orthorhombic Ba2SrO3 (Immm, no. 71), -1.5% [010] uniaxial strain
functional: r²SCAN
unit-cell edge length a: 3.826 Å
cell length b: 5.336 Å
c: 11.61 Å
density ρ: 5.749 g/cm^3
average nearest-neighbour interatomic distance: 2.642 Å
d_min(Ba–first shell): 2.672 Å

tetragonal CsRbTe (P4/nmm, no. 129)
functional: r²SCAN
volume: 56 A^3/atom